First-principles data

| compound | symmetry | system | theory | remark | result |
|---|---|---|---|---|---|
| Mo4Ta2C3 | #12 | C2/m-ordered, unlike-pair fraction 50% | N12 | - | density of electronic states g(E) within roughly 0.2 eV on either side of the Fermi level 0.439 states/eV per atom |
| Cu5Ti | #216 | - | BEEF-vdW | - | density of electronic states g(E) within roughly 0.2 eV on either side of the Fermi level 0.713 states/eV per atom |
| Mn4NbV3 | #47 | - | PBEsol | - | density of electronic states g(E) within roughly 0.2 eV on either side of the Fermi level 0.385 states/eV per atom |
| HgSnPb2Se4 | #10 | - | LDA | - | density of electronic states g(E) within roughly 0.2 eV on either side of the Fermi level 0.143 states/eV per atom |
| AuCd-type PtMo | - | +1% axial strain in the [100] direction | revTPSS | - | density of electronic states g(E) within roughly 0.2 eV on either side of the Fermi level 0.727 states/eV per atom; average band velocity magnitude at EF 3.759 10⁵ m/s |
| Mo3P2 | #127 | - | SOGGA11 | - | density of electronic states g(E) within roughly 0.2 eV on either side of the Fermi level 0.790 states/eV per atom |
| Mn5Fe2Co3 | P4/mmm | +2% biaxial strain in the (100) plane | SOGGA | doubtful: the average over energy may be far from the value at the Fermi level itself, and can even change the other way | density of electronic states g(E) within roughly 0.2 eV on either side of the Fermi level 0.974 states/eV per atom |
| Zr3Se | #63 | +4.5% axial strain in the [010] direction | WC | - | density of electronic states g(E) within roughly 0.2 eV on either side of the Fermi level 0.786 states/eV per atom |
| AlPt2Nb | #225 | - | PBEsol | - | density of electronic states g(E) within roughly 0.2 eV on either side of the Fermi level 0.776 states/eV per atom; average band velocity magnitude at EF 4.457 10⁵ m/s |
| Ru3AgNi2Pt2 | #107 | - | WC | - | density of electronic states g(E) within roughly 0.2 eV on either side of the Fermi level 1.521 states/eV per atom |
| SnNi5Mg | #123 | - | r²SCAN | - | density of electronic states g(E) within roughly 0.2 eV on either side of the Fermi level 1.049 states/eV per atom; VRH shear modulus G 45.96 GPa; Hill Young's modulus EH 124.6 GPa; stiffness matrix element C11 160.2 GPa; stiffness matrix element C12 140.5 GPa; stiffness matrix element C13 120.5 GPa |
| SnTi4SiC2 | #187 | uniaxially strained by +1% along [11-20], zero transverse strain | PBEsol | - | density of electronic states g(E) within roughly 0.2 eV on either side of the Fermi level 0.404 states/eV per atom; strain energy Es 1.163 meV/atom; uniaxial tensile stress (negative in compression) 2.836 GPa |
| PtYb | #221 | (111) in-plane biaxial strain of +1.2% | WC | doubtful: the average over energy may be far from the value at the Fermi level itself, and can even change the other way | density of electronic states g(E) within roughly 0.2 eV on either side of the Fermi level 10.17 states/eV per atom |
| Rh3AgCu2Al2 | Pmmm | -0.8% uniaxial strain along [010] | AM05 | - | density of electronic states g(E) within roughly 0.2 eV on either side of the Fermi level 0.360 states/eV per atom |
| HfTi2Ta2N5 | R-3m | on the lattice of HfTi2Mo2N5 | AM05+SOC | doubtful | density of electronic states g(E) within roughly 0.2 eV on either side of the Fermi level 0.366 states/eV per atom |
| iridium disulphide (IrS2) | #166 | - | rev-vdW-DF2 | doubtful: the average over energy may be far from the value at the Fermi level itself, and can even change the other way | density of electronic states g(E) within roughly 0.2 eV on either side of the Fermi level 0.926 states/eV per atom |
| Cr4NiGaC2 | P-6m2 | -0.75% uniaxial strain along [11-20] | PBEsol | - | density of electronic states g(E) within roughly 0.2 eV on either side of the Fermi level 1.015 states/eV per atom; strain energy Es 0.622 meV/atom; uniaxial tensile stress (negative in compression) -2.395 GPa |
| tungsten digermanide (WGe2) | #180 | - | PBEsol | - | density of electronic states g(E) within roughly 0.2 eV on either side of the Fermi level 0.296 states/eV per atom; VRH shear modulus G 106.0 GPa; Hill Young's modulus EH 268.0 GPa; stiffness matrix element C11 316.3 GPa; stiffness matrix element C12 88.58 GPa; stiffness matrix element C13 135.0 GPa |
| Ni2PtCo3FeMn | #10 | - | r²SCAN | - | density of electronic states g(E) within roughly 0.2 eV on either side of the Fermi level 0.650 states/eV per atom; DOS spin polarization near EF -55.43 %; maximum local spin moment 3.412 Bohr magnetons |
| Pd2Pt5Mg | #139 | - | PBEsol | - | density of electronic states g(E) within roughly 0.2 eV on either side of the Fermi level 1.016 states/eV per atom |
| IrPd2 | I4/mmm | - | PBEsol | - | density of electronic states g(E) within roughly 0.2 eV on either side of the Fermi level 1.718 states/eV per atom; average band velocity magnitude at EF 3.274 10⁵ m/s; VRH shear modulus G 98.67 GPa; Hill Young's modulus EH 262.2 GPa; stiffness matrix element C11 402.6 GPa; stiffness matrix element C12 166.1 GPa |
| Ni2SiGe | #225 | at 8 gigapascals | LDA | - | density of electronic states g(E) within roughly 0.2 eV on either side of the Fermi level 0.346 states/eV per atom; average band velocity magnitude at EF 6.778 10⁵ m/s |
| Al2In2NAs3 | #38 | - | PBEsol | doubtful: the average over energy may be far from the value at the Fermi level itself, and can even change the other way | density of electronic states g(E) within roughly 0.2 eV on either side of the Fermi level 0.126 states/eV per atom |
| In4BaSb2 | #12 | strained +2.25% in shear between [001] and [010] | LDA | - | density of electronic states g(E) within roughly 0.2 eV on either side of the Fermi level 0.299 states/eV per atom |
| PdCo3Ge4 | #12 | - | r²SCAN+rVV10 | - | density of electronic states g(E) within roughly 0.2 eV on either side of the Fermi level 0.559 states/eV per atom |
| GaCu8 | #139 | +2% axial strain in the [001] direction | PBEsol | - | density of electronic states g(E) within roughly 0.2 eV on either side of the Fermi level 0.319 states/eV per atom; strain energy Es 0.959 meV/atom; uniaxial tensile stress (negative in compression) 1.418 GPa |
| LaGaPBi | #20 | - | PBEsol | doubtful | density of electronic states g(E) within roughly 0.2 eV on either side of the Fermi level 0.051 states/eV per atom |
| CoMn | #62 | - | HISS | - | density of electronic states g(E) within roughly 0.2 eV on either side of the Fermi level 0.573 states/eV per atom |
| GaInLa6 | #187 | at 1 gigapascals | r²SCAN | - | density of electronic states g(E) within roughly 0.2 eV on either side of the Fermi level 1.151 states/eV per atom |
| hcp elemental tantalum | #194 | - | LDA | - | density of electronic states g(E) within roughly 0.2 eV on either side of the Fermi level 1.251 states/eV per atom |
| Zr4N3 | #12 | - | HSE06 | - | density of electronic states g(E) within roughly 0.2 eV on either side of the Fermi level 0.302 states/eV per atom |
| CoV | #221 | uniaxially strained by +3% along [111], zero transverse strain | v2-sregTM | - | density of electronic states g(E) within roughly 0.2 eV on either side of the Fermi level 0.661 states/eV per atom; average band velocity magnitude at EF 2.958 10⁵ m/s; DOS spin polarization near EF 64.93 %; maximum local spin moment 1.359 Bohr magnetons |